Simulation summary

CaMg3Cu3 (P63/m, no. 176), (0001) face, 8.4-Å-thick slab | HSE03 | calculated band gap E_g 0.00 eV
Sr2Bi2Cu2S4TeSe (Amm2, no. 38) | AM05 | calculated band gap E_g 0.74 eV
RuAl3 (P42/mnm, no. 136), (100) face, 9.7-Å-thick slab | HSEsol | electron work function 4.14 eV
TlCu3Se2 (C2/m, no. 12), (110) face, 11.1-Å-thick slab | HISS+SOC (remark: doubtful: it includes the strain energy of another functional's geometry) | surface energy γ 0.29 J/m2